We ran r²SCAN on a neutral Al vacancy in Y6Al2N (space group Fm-3m) (36-atom cell) and found that its D(E) averaged from about 0.4 eV below to about 0.4 eV above E$_F$ is 0.831 states/eV per atom. We ran PET-OMat-S (machine-learned potential) on Ti$_2$Ta$_2$Pt$_4$Al$_5$Cu$_3$ (space group Fmm2) and found that its formation enthalpy is -0.48 eV per atom. We ran MEAM (force field) on a (10$\bar{1}$1)-oriented CoCu$_4$ surface (space group R$\bar{3}$m) (8.6 Å thin film) and found that its surface energy is 1.52 J/m². We ran DD-r2SCANH on a neutral W vacancy defect in K$_2$WO$_3$S (space group C2/m) (cell size N$_{atoms}$ = 28) and found that its calculated widest band gap in the vicinity of the Fermi level is 5.712 eV and its calculated energy of the lowest unoccupied state relative to the highest occupied state is 5.712 eV. When Co incorporated on the Li sublattice in ilmenite lithium niobate (with 12.5% cobalt) is calculated with HISS (remark: doubtful), the calculated widest band gap in the vicinity of the Fermi level is 3.444 eV. In the lab, undoped LiNbO3 (trigonal, R3c) shows a band gap of 4.0 eV. When Ti2Si3C5 (space group Imm2) is calculated with PBE0, the calculated widest band gap in the vicinity of the Fermi level is 2.305 eV and the calculated energy of the lowest unoccupied state relative to the highest occupied state is 2.305 eV. We ran r2SCAN+rVV10 on Pb substituting for Si in chalcopyrite MgSiP2 (space group I-42d) (1 in 10) and found that its calculated widest band gap in the vicinity of the Fermi level is 1.647 eV and its calculated energy of the lowest unoccupied state relative to the highest occupied state is 1.647 eV. In experiments on undoped MgSiP2 (chalcopyrite, I-42d), the band gap is 2.03 eV (298 K, pseudodirect, E perpendicular to c, photoconductivity). We ran MS1 on a (100)-oriented LaAu$_2$GaSn surface (space group P4/nmm) (9.1 Å thin film) and found that its D(E) averaged from about 0.2 eV below to about 0.2 eV above E$_F$ is 0.578 states/eV per atom. We ran LDA on the (110) surface of AgHS (space group Ama2) (6.5 Å film) (remark: doubtful: it includes the strain energy of another functional's geometry) and found that its surface energy is 0.27 J/m². We ran PBEsol+DMFT on ZnCrPO$_5$ (space group P$\bar{1}$) and found that its largest persistent d-electron local moment in the paramagnet is 2.917 Bohr magnetons and its maximum equal-time d-shell moment is 3.048 Bohr magnetons. When a (110)-oriented Ti$_2$VSn surface (space group P4/mmm) (4.7 Å thin film) is calculated with PBEsol, the D(E) averaged from about 0.2 eV below to about 0.2 eV above E$_F$ is 1.156 states/eV per atom, the spin polarization near E$_F$ is -9.69 % and the largest on-site spin moment is 1.287 Bohr magnetons. When HfCoSi3 (space group Cmmm) is calculated with PBEsol, the formation enthalpy is -0.68 eV per atom. We ran r2SCAN+D3(BJ) on a 2D sheet of Cd$_2$SnBr$_6$ (space group C2/m) (1 monolayer) and found that its formation enthalpy is -1.09 eV per atom. We ran PBEsol on the (101) surface of ZrMnGe2 (space group P4/nmm) (10.4 Å film) and found that its vacuum work function is 4.77 eV. When a 2D sheet of ZrTi$_3$S$_4$Se$_4$ is calculated with r²SCAN (remark: doubtful: it includes the strain energy of another functional's geometry), the alloy formation energy referenced to the corresponding TiSSe and ZrSSe sheets is 19.72 meV atom⁻¹. When Ru$_2$Ni$_6$SiGe$_3$ (space group Pm) is calculated with PET-OMat-S (machine-learned potential), the modulus of rigidity (Hill average) is 52.59 GPa, the Young's modulus (Voigt–Reuss–Hill average) is 144.2 GPa, the frequency of the highest optical mode at Γ in the computed cell is 377.3 1/cm, the mixing energy relative to RuNi$_3$Ge$_2$ and RuNi$_3$Si$_2$ in the Pmc21 structure is -3.353 meV atom⁻¹, the ν$_{VRH}$ is 0.371 and the longitudinal wave velocity of the polycrystalline aggregate is 5.350 km/s. We ran MS0 on a (100)-oriented Nb$_2$Co$_2$In surface (space group P4/mbm) (3.5 Å thin film) and found that its vacuum work function is 4.17 eV. When a 2D sheet of PbBi$_2$Po$_4$ (space group R$\bar{3}$m) (2 ML) is calculated with SCAN+rVV10, the electron affinity χ is 4.70 eV. When BaAg$_2$GeSeS$_3$ (space group Cm) is calculated with SevenNet-l3i5 (machine-learned potential), the frequency of the highest optical mode at Γ in the computed cell is 345.6 1/cm. We ran LDA (VWN) on Li$_4$SrBi$_2$ (space group C2/m) and found that its calculated band gap E$_g$ is 0.47 eV. When Mg$_5$Sc$_3$ (space group Cmmm) is calculated with v2-sregTM, the D(E) averaged from about 0.4 eV below to about 0.4 eV above E$_F$ is 0.850 states/eV per atom. We ran PBEsol on Cd substituting for Sc in pyrochlore Sc2Si2O7 (space group Fd-3m) (1 in 8) and found that its substitutional energy is 8.07 eV. When a (110)-oriented BaGeAs$_2$ surface (space group I$\bar{4}$2d) (10.5 Å thin film) is calculated with r²SCAN, the surface energy is 0.43 J/m². When Ru incorporated on the Si sublattice in akimotoite (magnesium metasilicate) (space group R$\bar{3}$) (substitution level 1/14) is calculated with MACE-MPA-0 (machine-learned potential), the substitutional energy is 6.03 eV.